Computed values

formula  symmetry  functional  result  expt.
Ca4PdCu3  Pmm2  LDA  density 4.39 g/cm³; energy above competing phases 18 meV/atom; states at Fermi level 0.43 per eV per atom  -
TaMoTe4  Pmn2_1  r²SCAN  density 8.08 g/cm³; energy above competing phases 10 meV/atom; cohesive energy 4.13 eV/atom; states at Fermi level 0.41 per eV per atom  -
SrCa2O3  P-3m1  r²SCAN+rVV10  density 4.06 g/cm³; energy above competing phases 25 meV/atom; cohesive energy 5.66 eV/atom  -
La5O2NS4  C2/m  r²SCAN  density 5.41 g/cm³; energy above competing phases 3 meV/atom; cohesive energy 6.30 eV/atom  -
ZrTa3C4  Cmmm  r²SCAN  density 12.29 g/cm³; energy above competing phases 0 meV/atom; cohesive energy 8.29 eV/atom; states at Fermi level 0.30 per eV per atom  -
CaPt3Ge  P4/nmm  r²SCAN  density 12.58 g/cm³; energy above competing phases 35 meV/atom; cohesive energy 5.40 eV/atom; states at Fermi level 0.25 per eV per atom  -
Zr36TaGe17N18  P-6m2  r²SCAN  density 7.18 g/cm³; energy above competing phases 169 meV/atom; cohesive energy 6.32 eV/atom; states at Fermi level 0.40 per eV per atom  -
Sr4Ta3O10  I4/mmm  r²SCAN+rVV10  density 7.57 g/cm³; energy above competing phases 72 meV/atom; cohesive energy 6.77 eV/atom; states at Fermi level 0.22 per eV per atom  -
SrLa2Ta2N6  I4/mmm  r²SCAN  density 7.95 g/cm³; energy above competing phases -9 meV/atom; cohesive energy 6.46 eV/atom  -
YPt3Ge  P4mm  r²SCAN+rVV10  density 13.50 g/cm³; energy above competing phases 11 meV/atom; cohesive energy 6.32 eV/atom; states at Fermi level 0.42 per eV per atom  -
Cu2GeTeS2  Imm2  r²SCAN  density 5.19 g/cm³; energy above competing phases 25 meV/atom; cohesive energy 3.60 eV/atom  -
HoTaN2  P6_3/mmc  r²SCAN  density 13.03 g/cm³; energy above competing phases -2 meV/atom; states at Fermi level 0.02 per eV per atom  -
AgF2  Pbcn  r²SCAN+rVV10  density 6.25 g/cm³; energy above competing phases 47 meV/atom; cohesive energy 2.94 eV/atom  AgF2 (Pbca): density = 5.942 g/cm³ (293 K)
Ba3O2Br  P2_1/m  r²SCAN  density 4.27 g/cm³; energy above competing phases 33 meV/atom; cohesive energy 4.68 eV/atom; states at Fermi level 0.21 per eV per atom  -
BaAu5  P6/mmm  r²SCAN  density 13.94 g/cm³; energy above competing phases -38 meV/atom; cohesive energy 3.65 eV/atom; states at Fermi level 0.48 per eV per atom  -
Y4Ag3In  R-3m  r²SCAN  density 6.70 g/cm³; energy above competing phases 7 meV/atom; cohesive energy 3.84 eV/atom; states at Fermi level 0.72 per eV per atom  -